Simulation summary

Q: What does transition-state theory on ωB97M-V//r²SCAN+rVV10 give for the reaction [C6H6N]* + Ru(tmm)(CO)3 → [C6H6N]Ru(tmm)(CO)2* + CO (Ru(tmm)(CO)3 = tricarbonyl(trimethylenemethane)ruthenium) at a full inhibitor layer of aniline (bound by aniline → C6H6N* + H*; 1.4 per nm²), less one molecule per cell, on dehydrated surface of amorphous SiO2 bearing strained, exposed Si centers and 1.4 free OH groups per square nanometer (1.45 nm² cell, gas at 10 Pa) (remark: not checked against measurements; an unconfirmed saddle; one patch of a glass that a learned potential made; the slab has a lower form; with estimated vibrations)?
A: The log10 of the rate constant from the adsorbed state in s⁻¹ at 250 °C is -5.5.

Task: estimate the transition-state theory on rev-vdW-DF2//r²SCAN+rVV10 result for the reaction HfCp(NMe2)3 → Hf(C5H5)(NMe2)2* + NMe2* (HfCp(NMe2)3 = (cyclopentadienyl)tris(dimethylamido)hafnium) at a full inhibitor layer of butylphosphonic acid (bound by BuPO3H2 → PC4H10O3* + ½ H2; 5.7 per nm²), less one molecule per cell, on Ru (0001), bare (1.57 nm² cell, gas at 10 Pa) (remark: not checked against measurements; a surface atom is drawn up, over an unknown barrier; from a constrained structure, not a true saddle; its electronic state is in doubt; the reference layer relaxed to a lower form; with estimated vibrations).
Answer: log10 of the rate constant from the adsorbed state in s⁻¹ at 250 °C -67.2